orthorhombic ordered MgS0.2Se0.8 (Immm) was studied in DFT-PBEsol, where its lowest optical phonon at the zone centre (negative if imaginary) equals 88.55 cm⁻¹.
monoclinic C26H28N4O2 (P2_1/c) (at 1 GPa) was studied in HSE06+D3(BJ), where its lowest optical phonon at the zone centre (negative if imaginary) equals 22.83 cm⁻¹.
tetragonal Mn2Fe2PtNi3 (I4mm) was studied in PET-OMat-S (machine-learned potential), where its lowest optical phonon at the zone centre (negative if imaginary) equals 111.8 cm⁻¹.
Within DFT-r2SCAN, Ga4AlInN6 (Cmmm) (+1.6% uniaxial strain along [001]) is found to have a lowest optical phonon at the zone centre (negative if imaginary) of -110.4 cm⁻¹.
HgPt5Pd2 (I4/mmm) was studied in MACE-MPA-0 (machine-learned potential), where its lowest optical phonon at the zone centre (negative if imaginary) equals 67.67 cm⁻¹.
Within DFT-PBEsol, trigonal SrCu2GeSb2 (P-3m1) is found to have a lowest optical phonon at the zone centre (negative if imaginary) of 53.71 cm⁻¹.
Within r2SCAN+D3(BJ), triclinic C10H10Cl2HgN6O2 (P-1) is found to have a lowest optical phonon at the zone centre (negative if imaginary) of 19.65 cm⁻¹.
rhombohedral ZnInBiTe (R3m) was studied in PET-OMAD-S (machine-learned potential), where its lowest optical phonon at the zone centre (negative if imaginary) equals 29.36 cm⁻¹.